Simulation summary

crystal  symmetry  case  functional  remark  result
α-cristobalite SiO2(101) with 4.9 single silanols per nm²  -  C atom (in a molecule with no bond to the surface; bonded to 3 H and Si; one of 6 alike) of intact adsorbed SiMe3(NHSiMe3), coverage 0.61 per nm²  r2SCAN on r2SCAN+rVV10 geometries  -  Bader charge on C in the ground state -0.75 e; atoms-in-molecules (AIM) charge on C with the core vacancy present and its charge counted -1.41 e; number of electrons gained by the adsorbate on core-hole formation from Bader analysis, which overestimates the charge transfer 0.05; range of initial-state C 1s core-level shifts among like atoms (max − min) 0.39 eV
SiH2F2(a) → SiHF2(a) + H(a) on the Mo(321) facet  -  -  harmonic transition-state theory on r2SCAN+rVV10//rev-vdW-DF2  the same calculation in rev-vdW-DF2 missed its lab check on barriers; it probably has a faster way to split  200 °C forward rate constant, log10(k/s⁻¹) 13.0; 300 °C forward rate constant, log10(k/s⁻¹) 13.0; 400 °C forward rate constant, log10(k/s⁻¹) 13.0; log10 of the backward rate constant in site⁻¹ s⁻¹ at 300 °C and unit coverages 4.9; log10 of the reaction probability per incident gas molecule at 300 °C 0.0
M-phase (P21/c) HfO2 (-111) film with 6 layers of metal ions and vacuum on both sides  -  bare, doped with 2 Al for Hf and 1 O vacancy per 44 Å² cell, dopants in the outermost cation layer  LDA on r2SCAN+rVV10 geometries  the same calculation in r2SCAN+rVV10 missed its lab check  segregation energy relative to the film center (negative = favorable) -0.643 eV per Al
system of two uncharged Os atoms in free space  -  lowest electronic state found  scalar-relativistic r2SCAN  -  excitation energy from the lowest to the next electron configuration found at 0.45 Å 0.03 eV; excitation energy from the lowest to the next electron configuration found at 0.5 Å 0.33 eV; excitation energy from the lowest to the next electron configuration found at 0.6 Å 0.38 eV; excitation energy from the lowest to the next electron configuration found at 0.7 Å 0.08 eV; excitation energy from the lowest to the next electron configuration found at 0.8 Å 0.26 eV; excitation energy from the lowest to the next electron configuration found at 0.9 Å 0.03 eV
gas-phase ion-pair formation e⁻ + BCl2(NEt2) → BCl2⁻ + NEt2⁺ (rearranged) + e⁻  -  -  r2SCAN-D4//ωB97X-D3(BJ)  not checked against measurements  thermodynamic energy threshold E_thr at 0 K 9.11 eV
a-InGaZnO (In:Ga:Zn = 1:1:2)  -  O atom (neighbours Ga at 1.86 Å (which has 4 O), Zn at 1.99 Å (4 O), In at 2.17 Å (4 O), Zn at 2.21 Å (5 O); 3.74 Å from the defect) at an O vacancy (charge 0; the missing O was bonded to 2 In and 2 Zn; nearest metals Zn at 1.7 Å, In at 1.8 Å, In at 2.5 Å, Zn at 2.6 Å and Zn at 3.5 Å), 1 eV broadening, energy scale calibrated to ZnO's measured peak  LAK with a full core hole on r2SCAN geometries  such values missed their lab check; a learned potential made the glass  O K-edge onset energy (σ = 0.25 Mb) 532.21 eV; E_centroid (O K-edge XAS, 528–548 eV) 538.49 eV; O K-edge absorption peak energy (single peak) 536.4 eV
zirconium tin boride (Zr5Sn3B)  P63/mcm  r2SCAN structure  r2SCAN with spin–orbit coupling  -  ρλ along the a axis at constant λ 46.4 ×10⁻¹⁶ Ω m²; ρλ along the c axis at constant λ 12.3 ×10⁻¹⁶ Ω m²; ρ·λ (constant-MFP model, with ρ taken as 3/Tr σ) 24.1 ×10⁻¹⁶ Ω m²
the gas-phase reaction Zn(tBu)Cl → ZnHCl + Me2C=CH2  -  -  r2SCAN-D4//PBE0-D3(BJ)  not checked against measurements  HTS − H_reactants at 298 K, single step 207.2 kJ mol⁻¹
Al–O bond cleavage in AlF2(H2O)-OAl(OH)2(H2O) (a cluster model of Al2O3) by HF2⁻ in aqueous solution  -  3 further explicit waters, etchant at 1 mol/L, a path on which the metal first binds the new group  LC-ωPBE-D3(BJ)/SMD//B3LYP-D4  this method missed its lab check; the metal has fewer neighbors than in many solids, so may react far more easily than its film; the metal may hold too few waters; ωB97M-V's barriers on metals are below measured ones; forms with a further bridge, which can be much lower, were left out  ΔG‡ at 25 °C (maximum rise in G from the reactants or any prior minimum) 31.0 kJ mol⁻¹; base-10 logarithm of the per-bond Eyring rate in s⁻¹ at 25 °C and an etchant concentration of 1 mol L⁻¹ 7.4
gas-phase reaction BCl2(OiPr) → BCl2(OH) + propene  -  -  ωB97M-V//PBE0-D3(BJ)  not checked against measurements  HTS − H_reactants at 298 K, single step 226.7 kJ mol⁻¹; Gibbs free energy of activation at 298 K and 1 bar (one step) 223 kJ mol⁻¹; Gibbs free energy of activation at 500 K and 1 bar (one step) 222 kJ mol⁻¹; Gibbs free energy of activation at 700 K and 1 bar (one step) 220 kJ mol⁻¹
IGZO (ZnInGaO4)  R3m  Mg-on-In substitution, ordered model, charge -1, no free-carrier scattering, 1e20 defects/cm³, averaged over directions  PBEsol (partly with r2SCAN force constants) + T-matrix and Boltzmann transport  the same calculation in r2SCAN missed its lab check on dopants that give free carriers; the defect's scattering is probably a little low; the real, disordered material conducts heat much less well  lattice thermal conductivity κL at 300 K including only the force-constant perturbation of the defect 22.1 W m-1 K-1
Gd_Hf + V_O complex at the (010)-plane 180° domain wall in Pca2₁ orthorhombic HfO2  -  with the tetragonal pattern reversed and the polar layers in register, which is locally Pbca, charge +1, defect at (0, 0, 0) and (0.25, -0.25, 0.25) of the non-polar parent's cell, 3-fold O site, one defect per 53 Å² of wall, wall moving with oxygen crossing the cation plane  r2SCAN on r2SCAN+rVV10 geometries  not checked against measurements; uncorrected for its images' field, which can attract the wall  energy barrier for the domain wall to step through the defect in the easier direction 0.952 eV; ΔE‡ of the domain-wall step through the defect, harder direction 1.075 eV; highest overall energy barrier for domain-wall motion past the defect in the easier direction 1.032 eV; overall migration barrier of the domain wall past the defect in the harder direction 1.075 eV
β-Si3N4  P63/m  Na on Si's site, charge -3, no free-carrier scattering, averaged over directions  r2SCAN + T-matrix and Boltzmann transport  this method missed its lab check on dopants that give free carriers; the defect's scattering is probably a little low; rough, as it's largely extrapolated to long waves; this method makes the pure crystal's conductivity far too high  phonon thermal conductivity at 300 K and a defect density of 1 × 10²¹ cm⁻³ 22.9 W m-1 K-1
bare Cu(111)  -  C atom (bonded to 2 H, N and C) of intact adsorbed BuNH2, coverage 1.14 per nm²  r2SCAN+rVV10  -  r(C-H) 1.10 angstrom; r(C-N) 1.48 angstrom; r(C-C) 1.51 angstrom; height relative to the topmost heavy atom of the surface before adsorption 3.0 angstrom
cleavage of the GeCl3(NH3)–Cl bond in gas-phase GeCl4(NH3)  -  -  ωB97M-V//ωB97X-D3(BJ)  not checked against measurements  ΔE_diss(0 K) 3.37 eV
a Si dangling bond (backed by two Si and one O) near the interface of HfO2/SiO2 on Si(001)  -  0.6 Å into the Si from interface 1, the upper (001) face of Si against SiO2  HSE06  one site in one model; this method failed its lab check  trap energy ET − EV for the +1/0 transition, referenced to the Si valence band 0.40 eV
transition state in the aqueous oxidation of the Ge-H bond of GeH2(SiH3)-H (a cluster model of SiGe) by HO2⁻  -  3 further explicit waters, etchant at 1 mol/L, one-step oxidation; at this point: Ge-O forms, H-O forms, Ge-H breaks and O-O breaks  ωB97M-V/SMD//B3LYP-D4  probably too high, as this functional overestimates saddles with a long O-O bond  Wiberg bond order (WBO) of the germanium–hydrogen bond to the leaving group 0.61; net atomic charge of the germanium centre from intrinsic atomic orbitals 0.23 e; IAO atomic charge on the departing H atom 0.08 e; Ge-O WBO (bond being formed) 0.19
amorphous indium-zinc oxide (1:3 In:Zn)  -  mean spectrum of 8 random O atoms, defect-free, quenched sample 3, 1 eV broadening, energy scale calibrated to ZnO's measured peak  LAK with a full core hole on r2SCAN geometries  not checked against measurements; a learned potential made the glass  X-ray absorption cross section at the single peak of the oxygen K edge 0.91 Mb
tetragonal (P42/nmc) HfO2 with Zr on 25% of the cation sites, the dopants occupying adjacent cation planes in turn, normal to the b axis of the polar phase  -  stress-free, Hf24Zr8O64 cell  PBEsol  the same calculation in r2SCAN+rVV10 missed its lab check; functionals disagree widely  one third of the trace of the static dielectric tensor at fixed strain 73.2; lowest principal low-frequency permittivity at constant strain, electronic plus ionic 18.4; intermediate principal clamped static permittivity ε^S 97.9; largest eigenvalue of the static dielectric tensor at fixed strain 103.1
amorphous In-Ga oxide (In:Ga = 2:1)  -  In atom (bonded to 7 O at 2.07 to 2.46 Å), defect-free, quenched sample 2  r2SCAN with semicore states  such values missed their lab check, which had only other elements; a learned potential made the glass  ¹¹⁵In nuclear quadrupole coupling constant (C_Q) -298 MHz
baddeleyite (zirconium(IV) oxide)  -  Ru-on-Zr substitution, net spin 3 μB at charge +1 and 2 μB at charge 0  HISS  the host also self-traps holes; such barriers missed their lab check, and real ones can be far lower  ΔEb for hole capture, q = 0 (classical, from potential energy curves along the configuration coordinate) 0.51 eV; nonradiative hole capture barrier in the Marcus approximation, charge state 0 before capture 0.40 eV
gas-phase ion-pair dissociation e⁻ + CH3CHF → CH3CF⁺ + H⁻ + e⁻  -  parent molecule: 1-fluoroethyl radical  CCSD(T)//ωB97X-D3(BJ)  not checked against measurements  thermodynamic energy threshold E_thr at 0 K 12.02 eV
a-TiO2 (4.1 OH/nm²)  -  reaction Mo(CO)6 → Mo(CO)5* + CO, 1.46 nm² cell, gas at 10 Pa  transition-state theory on r2SCAN+rVV10  this method missed its lab check on sticking probabilities; one patch of a glass that a learned potential made  common logarithm of the net per-site reaction rate in s⁻¹ at 150 °C, competition from other reactions ignored -7.7; common logarithm of the net per-site reaction rate in s⁻¹ at 250 °C, competition from other reactions ignored -6.3; common logarithm of the net per-site reaction rate in s⁻¹ at 350 °C, competition from other reactions ignored -5.3; common logarithm of the net per-site reaction rate in s⁻¹ at 450 °C, competition from other reactions ignored -4.6
the gas-phase reaction NbBr5 → NbBr4 + Br  -  -  r2SCAN+rVV10//PBE0-D3(BJ)  not checked against measurements  enthalpy change for the reaction at 298 K 236.6 kJ mol⁻¹
clean Pt(111)  -  tetrakis(dimethylamido)hafnium adsorbed, 1.07 nm² cell  optB88-vdW//r2SCAN+rVV10  not checked against measurements; its electronic state is in doubt  E_ads of the molecule (negative = bound) -3.66 eV
reaction Sc(acac)* + H* → Sc* + Hacac* on Al/Sc-terminated Al3Sc(111)  -  Hacac: acetylacetone (enol), acac: acetylacetonate  rev-vdW-DF2  the saddle is only one stage's, and another may be higher; the barrier may be too low, as DFT didn't follow the whole path; DFT didn't follow the whole path  stretched Sc-O bond length in the TS geometry (bond breaking) 4.00 angstrom; length of the forming O-H bond in the transition state 1.00 angstrom; absolute value of the transition-state imaginary frequency, frozen slab 46 cm-1; q_Bader(ads) at the TS 0.31 e; zero-point vibrational energy correction to the forward reaction barrier 0.08 eV
the gas-phase dissociative electron attachment e⁻ + PbBr3 → PbBr2⁻ + Br  -  -  r2SCAN-D4//ωB97X-D3(BJ)  not checked against measurements  thermodynamic energy threshold E_thr at 0 K -0.82 eV
Si3Ge:Te (P-4m2, 12.5% of Ge sites, [Te] = 1.5×10²¹ cm⁻³)  -  ordered alloy, periodic array of neutral dopants, at the undoped r2SCAN lattice, no spin-orbit coupling  r2SCAN  not checked against measurements; the sampled k-points may miss some valleys  EF − EC (undoped host with the same number of electrons in jellium) 0.711 eV
Si3≡Si• dangling bond near the Si2N2O/Si(001) interface  -  1.0 Å into the Si from interface 2, total charge 0, reaction: Si• + H2 → Si-H + H  LC-ωPBE + transition-state theory with a kT/h prefactor  one path at one site in one model; the released atom ends up bonded, not free; an end point may not be fully relaxed; the path dips below its end; the same calculation in HSE06 missed its lab check  log10(k_rev/s⁻¹) with zero-point energy correction at 125 °C 3.8; log10(k_rev/s⁻¹) with zero-point energy correction at 400 °C 7.8
HI on fluorinated monoclinic HfO2(-111) with 18.3 F/nm²  -  coverage 0.76 per nm², intact  RPBE-D3//r2SCAN+rVV10  not checked against measurements; the surface is metastable, as it has a lower form; a bond of the surface opens  electronic adsorption energy ΔE_ads, exothermic negative -0.21 eV
elemental silicon (Si)  -  substitutional Sc, charge 0, spin 1/2, about Cs symmetry, nucleus: Si with 4 Si at 2.35 to 2.36 Å, 7.17 Å from the atom with the most spin, mean of 2 alike  r2SCAN on HSE06 geometries  sensitive to the k-mesh  integrated spin magnetization in the atom's Voronoi volume 0.009 electrons
Ge-Ge bond breaking by HF in aqueous germanium etching (cluster model GeH(GeH3)2-GeH3)  -  3 further explicit waters, etchant at 1 mol/L, direct path with no adduct  LC-ωPBE-D3(BJ)/SMD//B3LYP-D4  this method missed its lab check  Gibbs free energy of the reactant complex relative to the separated reactants at 25 °C 25.1 kJ mol⁻¹; Gibbs free energy of the transition state (Ge–F formation, Ge–Ge cleavage and 4 H transfers) relative to the separated reactants at 25 °C 177.0 kJ mol⁻¹; relative Gibbs energy of the post-reaction complex (25 °C, separated reactants as zero) 45.0 kJ mol⁻¹